Calculated properties

crystal  symmetry  functional  result  observed
AlTa3O3N4  Amm2  r2SCAN  density 8.27 g/cm³; energy above competing phases 155 meV/atom; cohesive energy 6.96 eV/atom  -
InSn  I41md  PBEsol  density 7.25 g/cm³; energy above competing phases 32 meV/atom; states at Fermi level 0.45 per eV per atom  -
As2Ge3  R-3m  optB86b-vdW  density 6.04 g/cm³; energy above competing phases 111 meV/atom; states at Fermi level 0.34 per eV per atom  -
Ba2HfNbO6  Fm-3m  r2SCAN+rVV10  density 7.59 g/cm³; energy above competing phases 34 meV/atom; cohesive energy 6.92 eV/atom; states at Fermi level 0.23 per eV per atom  -
GeHg2Se4  Pc  r2SCAN+rVV10  density 7.06 g/cm³; energy above competing phases -14 meV/atom; cohesive energy 2.61 eV/atom  GeHg2Se4 (low-temperature tetragonal, I-4): density = 7.241 g/cm³ (150 K, calculated from lattice parameters, X-ray)
Na2InBO4  I-4  r2SCAN  density 4.15 g/cm³; cohesive energy 4.77 eV/atom  -
Al6Ni6O18SrTi  R-3  r2SCAN+U  density 5.10 g/cm³  -
Be4V2O9  P-4  r2SCAN  density 2.91 g/cm³; cohesive energy 5.97 eV/atom  -